Ti6RuFe in I4/mmm, (100) surface, 10.6 Å film by DFT (r2SCAN) → surface energy σ 2.05 J m⁻²
Ta2PdS6 in C2/m, Se substituting for S (site 2 of 3), 1 in 18 by r2SCAN+D3(BJ)-ATM → mean density of states in a window of roughly ±0.4 eV centred on E_F 0.096 states/eV per atom
V5Se4 in I4/m, Au dopant on a vanadium site (12-fold site), sublattice concentration 1/15 by BEEF-vdW (remark: doubtful: it includes the strain energy of another functional's geometry) → substitutional energy 2.35 eV
NaMnBi in P4/nmm, Ge substituting for Bi, 1 in 8 by hybrid DFT (HSE06) → computed widest gap in the density of states around E_F 0.536 eV, computed electronic gap between occupied and empty levels 0.000 eV